Computed values

At the DFT-HSE06 level, tetragonal Ag1 Cu1 N2 Ti4 Zr2 [No. 139] (remark: doubtful: the cell and its end members may not have kept one structure) shows an energy of mixing from ZrTi2AgN and ZrTi2CuN in the P4/mmm structure of 3.747 meV/atom.